With DFT-HSE06, we obtain for the (11-20) surface of NaAg2TlSe2 (P-3m1) (11.1 Å film) an ionization potential of 4.97 eV.
Calculations on a (100)-oriented Ta6Nb surface (C2/m, no. 12) (d_slab = 10.3 Å) with PBEsol+DMFT yield a theoretical band gap Eg of 0.00 eV.
Calculations on CrRu3 (P63/mmc) with DFT-r2SCAN yield a D(E) averaged from about 0.4 eV below to about 0.4 eV above EF of 1.042 states/eV per atom, an isotropic shear modulus μ (Hill approximation) of 171.3 GPa, an E_VRH of 436.1 GPa, a stiffness matrix element C11 of 535.1 GPa, a stiffness matrix element C12 of 205.1 GPa and a stiffness matrix element C13 of 200.6 GPa.
Calculations on Hf2TaSi2 (P4/mbm, no. 127) with DFT-PBEsol yield a D(E) averaged from about 0.2 eV below to about 0.2 eV above EF of 0.375 states/eV per atom, an isotropic shear modulus μ (Hill approximation) of 119.4 GPa, an E_VRH of 291.9 GPa, a stiffness matrix element C11 of 354.7 GPa, a stiffness matrix element C12 of 88.56 GPa and a stiffness matrix element C13 of 114.8 GPa.
Calculations on an isolated sheet of Ti2SiAsTe2 with DFT-PBEsol yield a vacuum work function of 4.71 eV.
Calculations on a (001)-oriented UWC2 surface (Pnma, no. 62) (d_slab = 11.0 Å) with MACE-MPA-0 (machine-learned potential) yield a specific surface energy of 2.89 J/m^2.
With HSEsol, we obtain for a (001)-oriented Ag2PO4 surface (Fddd, no. 70) (d_slab = 5.9 Å) a D(E) averaged from about 0.2 eV below to about 0.2 eV above EF of 0.315 states/eV per atom.
With DFT-r2SCAN, we obtain for Ti2TaCo3 (Imma) a D(E) averaged from about 0.4 eV below to about 0.4 eV above EF of 0.771 states/eV per atom.
Calculations on an isolated sheet of ReOF2 (C2/m, no. 12) (2 layers thick) with DFT-r2SCAN yield a D(E) averaged from about 0.2 eV below to about 0.2 eV above EF of 0.179 states/eV per atom.
With rev-vdW-DF2, we obtain for an isolated sheet of In3GaTeSe3 (Pm, no. 6) (layer count 1) an electron effective mass of 0.16 m_0.
With DFT-HSE06, we obtain for a substitutional Pb impurity in hexagonal close-packed Al (1 of 48 replaced) (remark: doubtful) a ΔE_sub of 1.49 eV.
With HSE12, we obtain for Nb5MoN6 (P-31m, no. 162) a theoretical band gap Eg of 0.00 eV.
Calculations on Cu2STe (I-42d, no. 122) with WC yield a D(E) averaged from about 0.2 eV below to about 0.2 eV above EF of 0.688 states/eV per atom.
With DFT-PBEsol, we obtain for a (100)-oriented Li2SrAsH surface (Cmcm, no. 63) (d_slab = 8.4 Å) an ionization potential of 3.78 eV.
With SCAN+rVV10, we obtain for a neutral native Te interstitial in Mo2S3Te (P2/m, no. 10) (relative to the pure elements, supercell of 24 atoms) (remark: doubtful: it includes the strain energy of another functional's geometry) an energy of formation of 2.49 eV.
Calculations on a (110)-oriented Ta2MoGa surface (P4/mmm, no. 123) (d_slab = 7.0 Å) with PET-MAD-S 1.6 (machine-learned potential) yield a specific surface energy of 2.38 J/m^2.
Calculations on a (101)-oriented Ta5Nb4Pt surface (P4/mmm, no. 123) (d_slab = 9.6 Å) with r²SCAN+SOC (remark: doubtful: it includes the strain energy of another functional's geometry) yield a specific surface energy of 2.71 J/m^2.
Calculations on Nb substituting for Hf in HfZr2S6 (R-3) (1 in 4) with DFT (LDA) (remark: doubtful: it includes the strain energy of another functional's geometry) yield a ΔE_sub of 2.05 eV.
With DFT-PBEsol, we obtain for a (001)-oriented YScO3 surface (Pnma, no. 62) (d_slab = 8.1 Å) an E_vac − E_CBM of 2.30 eV.
With DFT-r2SCAN, we obtain for a neutral vacancy on the Cu sublattice in BaCuGa3 (I4mm, no. 107) (supercell of 25 atoms) a D(E) averaged from about 0.4 eV below to about 0.4 eV above EF of 0.413 states/eV per atom.
Calculations on a (11-20)-oriented Ir2RhCo3 surface (P3m1, no. 156) (d_slab = 7.9 Å) with DFT-PBEsol yield a specific surface energy of 2.82 J/m^2.
Calculations on MgTa2O6 (C2/m, no. 12) with PET-OMAD-S (machine-learned potential) yield a Debye temperature from elastic constants of 362.4 K.
With DSH, we obtain for a neutral vacancy on the Ge sublattice in SnGeSe3 (P2_1/c, no. 14) (supercell of 40 atoms) a theoretical widest DOS gap near the Fermi level EF of 1.262 eV and a theoretical highest occupied to lowest unoccupied eigenvalue gap of 1.262 eV.
Calculations on a (101)-oriented Ti2Ru3Ga surface (P4/mmm, no. 123) (d_slab = 11.5 Å) with vdW-DF-C09 (remark: doubtful: it includes the strain energy of another functional's geometry) yield a specific surface energy of 3.26 J/m^2.